Simulation summary

formula	space group	case	functional	remark	result
clean (0001) surface of ruthenium	-	Br atom (bonded to Si, and to Ru of the surface; one of 3 alike) of intact adsorbed SiBr4, θ = 0.99 nm⁻²	PBEsol ΔSCF on r2SCAN+rVV10 geometries	its lab check passed, but had no case like this; at best metastable, as a reacted form is lower	Br 3d5/2 core-level binding energy (CLBE, Fermi-level reference, aligned to one measured peak) 70.09 eV
alpha-NbO2	I41/a	interstitial Ag, with the pure elements as reservoirs	r2SCAN with HSE06 band edges	a lower state may be missing; not checked against measurements	formation energy ΔEf with the Fermi level at the center of the bandgap 4.78 eV; favoured charge state with the Fermi energy at the middle of the band gap 1 e
(001)-oriented polar orthorhombic HfO2 (space group Pca2_1) between short-circuited (110)-oriented tungsten electrodes	-	8 cation planes thick, bcc W strained to fit the film, abrupt single-domain model, polarization counted from cubic fluorite, with 1/2 O removed and 1/2 N added for each outermost cation at its top interface, polarized away from the top interface	r2SCAN+rVV10	the same calculation in HSE06 missed its lab check	electron barrier Φe at the interface with negative bound polarization charge 1.80 eV; electron barrier height for polarization directed toward the interface 2.36 eV; hole barrier height for polarization directed away from the interface 3.20 eV; hole barrier height for polarization directed toward the interface 2.64 eV
monoclinic HfO2	-	La_Hf–Si_Hf pair, charge 0, spin 1/2, about C1 symmetry, nucleus: Hf with 7 O at 2.04 to 2.23 Å, 2.17 Å from the atom with the most spin	DD-PBE0 on HSE06 geometries	a lower, rearranged state exists	net spin within the atom's Voronoi cell -0.005 electrons
clean C54 TiSi2(001) surface	-	N atom (bonded to 2 C and Zr, and to Ti of the surface; one of 3 alike) of intact adsorbed Zr(NMe2)4, θ = 0.64 nm⁻²	RPBE ΔSCF on r2SCAN+rVV10 geometries	its lab check passed, but had no case like this; the thin slab distorts; the surface is metastable, as it has a lower form; a bond of the surface opens	N 1s core-level binding energy (CLBE, Fermi-level reference, aligned to one measured peak) 398.72 eV
a-Ga-Zn-O (cation ratio Ga:Zn = 1:1)	-	O atom (bonded to 1 Ga and 3 Zn at 1.87 to 2.17 Å), quenched sample no. 7, free of defects	LAK on r2SCAN geometries	such values missed their lab check; a learned potential made the glass	C_Q(¹⁷O) -2.64 MHz
Mg at the coincidence interface of Mo(110) with Ta-terminated WC-type TaN(0001)	-	substituting on the most compressed Mo site, one solute atom per 1.05 nm², matched at 15:14 surface cells, rotated by 0.4°, TaN strained by 1.4% and -0.7%	r2SCAN	not checked against measurements; an idealized interface, with no sites tried inside the TaN	impurity segregation energy with respect to the substitutional position in bulk Mo (negative = attractive) 0.26 eV
alpha-quartz O2Si	P3221, no. 154	Ge_Si–H_i pair, most favourable atomic arrangement for each defect charge	DD-r2SCAN	not checked against measurements	relaxation volume ΔV_rel of the +1 charge state, Fermi energy at the valence band edge 1.0 Å³; relaxation volume (charge state +1, electron reservoir at the CBM) 21.7 Å³; change in formation energy per unit tensile biaxial strain in the (001) plane for charge state +1 with the Fermi level at the valence band maximum 0 meV/%; strain sensitivity of the defect formation energy under [100] uniaxial tensile stress, signed minimum over orientations (q = +1, Fermi level at VBM) -17 meV/%; max ∂E_form/∂ε for [100] uniaxial stress, tension positive, maximum taken over orientations, charge state q = +1, εF = VBM 11 meV/%
LiNbO3	R3c, no. 161	cleavage along the (10-10) plane, LiNbO3-type structure, a corrugated cut whose sides interlock by 0.24 Å, with O outermost on one side and Li and O on the other	r2SCAN	may depend on the slab's thickness	unrelaxed cleavage energy at full separation 5.548 J m-2
Se-site-doped 2H-WSe2 (P63/mmc) with an atomic ratio Si/(Se + Si) of 2.08% (6.7×10²⁰ cm⁻³)	-	ordered uncharged dopants in a bulk layered crystal, r2SCAN+rVV10-optimized lattice of the undoped material, spin-orbit effects ignored	LAK on r2SCAN+rVV10 geometries	not checked against measurements	computed ⟨E⟩ − Ev of the impurity band in the bandgap 0.76 eV; computed bottom of the impurity band in the band gap, measured from the valence band maximum 0.70 eV; computed energy above the VBM of the top of the impurity band in the bandgap 0.89 eV; proportion of in-gap impurity band states occupied by electrons 0.0 %; dopant (Si) contribution to the in-gap defect band 26 %; in-gap IB weight on the NN atoms of Si 24 %
gas-phase dissociation Cu(nacnac)(NCMe)⁺ (rearranged) → Cu(NCMe) + nacnac⁺ (rearranged)	-	NCMe: acetonitrile, nacnac: N,N'-dimethyl-2,4-pentanediiminato	ωB97M-V//ωB97X-D3(BJ)	not checked against measurements	ΔE of dissociation at 0 K 2.45 eV
Fe_5 cluster adsorbed on a freestanding MoS2 monolayer with a top-side S vacancy concentration of 1/16	-	lowest-energy geometry found, no chemical reaction with the support	PBEsol	the same calculation in r2SCAN+rVV10 missed its lab check; each separated part has a vacancy of its own	per-atom dissociation energy of the supported cluster into isolated adatoms -0.02 eV
amorphous In-Zn oxide (In:Zn = 1:1)	-	Zn atom (bonded to 4 O; 3.83 Å from the defect) at interstitial H (charge +1; as a hydroxyl; nearest metals In at 2.6 Å, In at 2.7 Å, In at 2.8 Å, Zn at 3.0 Å and In at 3.1 Å)	LAK on r2SCAN geometries	such values missed their lab check; a learned potential made the glass	QCC C_Q for Zn-67 -26.0 MHz
near-interface Si vacancy, Hf0.5Zr0.5O2/SiO2 on (001) Si	-	interface 1: upper (001) face of Si next to SiO2, distance into Si: 1.7 Å, site coordination: 4 Si	r2SCAN	one site in one model; one charge is only metastable; includes a wider rearrangement of the stack; the same calculation in HSE06 missed its lab check	defect level (0/-1) above EV of silicon 1.04 eV
amorphous In-Ga oxide (In:Ga = 1:1)	-	O atom (of those within 4 Å) whose 1s level changes most at an O vacancy holding one H (charge +1)	r2SCAN	such values missed their lab check; a learned potential made the glass; some sites aren't minima in HSE06; some sites include a lasting rearrangement of the glass	mean absolute nuclear quadrupole coupling constant C_Q of oxygen-17 across the 4 sites bonded to 2 indium and 2 gallium neighbours 2.61 MHz; mean absolute nuclear quadrupole coupling constant C_Q of oxygen-17 across the 3 sites bonded to 3 indium and 1 gallium neighbours 2.58 MHz; mean absolute value of C_Q(O-17) over the 4 sites bonded to 4 In 2.27 MHz; mean absolute nuclear quadrupole coupling constant C_Q of oxygen-17 across the 3 sites bonded to 1 indium and 2 gallium neighbours 4.52 MHz
a shorted capacitor of wurtzite Al0.67Sc0.33N (0001) on Pt(111) and under Zr-ended ZrN(111)	-	8 cation planes thick, ordered alloy with zigzag chains of the rarer cation, fcc Pt and rock-salt ZrN strained to fit the film, abrupt single-domain model, polarized toward the top interface, planes counted from the interface that the polarization points away from	r2SCAN+rVV10	not checked against measurements	layer-resolved density of states at EF for cation layer 7 0.0016 per eV per cation; layer-resolved density of states at EF for cation layer 8 0.0078 per eV per cation
Cl at the coincidence interface of Ru(0001) with β-Si3N4(0001)	-	one solute atom per 1.58 nm², matched at 25:3 surface cells, rotated by 30°, Si3N4 strained by 2.6% and 2.6%	PBEsol	the same calculation in r2SCAN missed its lab check; an idealized interface, with no sites tried inside the Si3N4; the fracture surfaces are metastable	Rice-Wang change in work of separation per solute atom, solute on the Ru fracture surface (negative if embrittling) -2.73 eV
amorphous In-Ga-Zn oxide (In:Ga:Zn = 2:1:1)	-	hydroxyl's O at interstitial H (charge -1; with two electrons trapped on metals)	HSE06 ΔSCF on r2SCAN geometries	a learned potential made the glass; most sites may ionize in a larger cell; some sites aren't minima in HSE06; most sites include a lasting rearrangement of the glass; most sites are probably less stable than at charge +1	intersite spread in the chemical shift of the O 1s photoelectron binding energy (1σ, 33 sites) 0.59 eV
H interstitial near the amorphous HfO2/amorphous Al2O3 interface	-	5.8 Å from interface 1 in a-HfO2, bonded to 1 O for q = +1 and to 3 Hf for q = -1	r2SCAN	one site in one model; shallow levels aren't counted; its depth differs with its charge	stable charge state at the a-HfO2 VBM 1 e; stable charge q with the Fermi energy at the amorphous HfO2 conduction-band edge -1 e
wurtzite AlN	P63mc, no. 186	Ir_Al center, charge -2, spin 1, about C3v symmetry, nucleus: Ir with 4 N at 2.03 to 2.25 Å, part of the defect and with the most spin	DD-PBE0 on HSE06 geometries	-	net spin within the atom's Voronoi cell 1.328 electrons
surface reaction WOF4(ads) + Si(CH3)3(ads) → WOF3(ads) + SiF(CH3)3(ads) on W(110)	-	-	harmonic transition-state theory on r2SCAN+rVV10//rev-vdW-DF2	the same calculation in rev-vdW-DF2 missed its lab check on barriers; the path may rise further; a lower minimum lies just before the saddle; only an estimate, as no saddle converged; further bonds break past the saddle	log10(kf/s⁻¹) at 200 °C, per site at unit coverages -0.3; log10(kf/s⁻¹) at 300 °C, per site at unit coverages 2.0; log10(kf/s⁻¹) at 400 °C, per site at unit coverages 3.6
gas-phase reaction HfI3 → HfI2 + I	-	-	a collision-limit estimate on r2SCAN-D4//PBE0-D3(BJ) with Lindemann falloff	not checked against measurements	upper bound on the rate constant as log10(k/s⁻¹), 300 °C, 100 Pa N2 -19.5
the aqueous cleavage of the Si-H bond of Si(SiH3)2F-H (a cluster model of silicon) by NH2O⁻	-	3 further explicit waters, etchant at 1 mol/L, associative path	r2SCAN-D4/SMD//B3LYP-D4	this method missed its lab check; no saddle was found, so a constrained structure stands in for it	ΔG‡(TS1) vs. separated reactants (Si–O formation + H transfer, 25 °C) 26.0 kJ mol⁻¹
sapphire (Al2O3)	-	C_Al–Zr_Al pair, charge -1, spin 1/2, about C1 symmetry, nucleus: O with 3 Al at 1.77 to 1.88 Å, 2.45 Å from the atom with the most spin	DD-PBE0 on HSE06 geometries	this charge is never the stable one	isotropic hyperfine parameter a for ¹⁷O -24.1 MHz; axial component of the ¹⁷O hyperfine tensor, (A∥ − A_iso)/2 -4.90 MHz; e²qQ/h for ¹⁷O 3.38 MHz; net spin within the atom's Voronoi cell 0.029 electrons